1. clean Si(001)-2×1, band of the bend of SiH bonded to C and two Si (mixed with the skeletal bend at C bonded to four Si; C-Si stretch of SiH bonded to C and two Cl; the higher in wavenumber of 2 such; one mode per cell) at the reacting site after the step SiH2Cl2(g) → SiHCl2* + H* (at the two atoms of one dimer (bare Si and bare C)), 2.4 nm² cell: r2SCAN+rVV10 (remark: the product may have lower forms) share of the assigned vibration in the band 51 %
2. a-HfO2 terminated by OH at an areal density of 6.7 nm⁻², band of the torsion of OH bonded to Hf (mixed with the bend of OH bonded to two Hf; the higher in wavenumber of 2 such; one mode per cell), cell area 1.2 nm²: r2SCAN+rVV10 (remark: one small patch, and a learned potential made the glass) share of the assigned vibration in the band 64 %
3. α-cristobalite SiO2(101) with 4.9 NH2 per nm², band of the skeletal bend at N bonded to two C and Hf (mixed with the skeletal bend at Hf bonded to five N; the lower in wavenumber of 2 such; one mode per cell) at the reacting site after the step N-H* + Hf(NEtMe)4 → N-Hf(NEtMe)3* + HNEtMe, 1.6 nm² cell: r2SCAN+rVV10 (remark: one of several forms of this termination; the product may have lower forms; less sure, as it couples to atoms that were held) share of the assigned vibration in the band 43 %
4. (0001) surface of β-Si3N4 bearing 6.0 NH2 and 6.0 NH per square nanometer, band of the rock of CH3 bonded to O (mixed with the bend of NH bonded to two Si; 7 modes per cell) at the reacting site after the step N-H* + Hf(OMe)4 → N-Hf(OMe)3* + MeOH, cell area 1.5 nm²: r2SCAN+rVV10 (remark: the product may have lower forms) share of the assigned vibration in the band 78 %
5. surface-hydroxylated α-Al2O3(0001) with bridge-bonded OH at an areal density of 15.3 nm⁻², band of the Mo-F stretch of F bonded to Mo (mixed with the bend of OH bonded to two Al; the lower in wavenumber of 2 such; one mode per cell) at the reacting site after the step O-H* + MoF6 → O-MoF5* + HF, cell area 1.4 nm²: r2SCAN+rVV10 (remark: the product may have lower forms; less sure, as it couples to atoms that were held) share of the assigned vibration in the band 65 %